Crystal  Space group  Functional  Theoretical density [g cm⁻³]  Energy above the lowest-energy combination of other phases [meV/atom]  Atomization energy per atom [eV/atom]  N(EF) [per eV per atom]
CuSeS3  P1  r2SCAN+rVV10  3.51  121  3.22  0.13